- Sc4Ru2RhSn in R-3m, #166: r²SCAN resistivity times mean free path along worst axis 22.9 ×10⁻¹⁶ Ω m²
- Nb2V5Mo5 in C2/m: r²SCAN resistivity times mean free path along worst axis 10.3 ×10⁻¹⁶ Ω m², spin polarisation of current 21 %
- SrRh2Ga3 in Cmcm, #63: r²SCAN resistivity times mean free path along worst axis 24.2 ×10⁻¹⁶ Ω m²
- plutonium monoantimonide in P4/mmm, #123: r2SCAN+rVV10 resistivity times mean free path along worst axis 35.7 ×10⁻¹⁶ Ω m²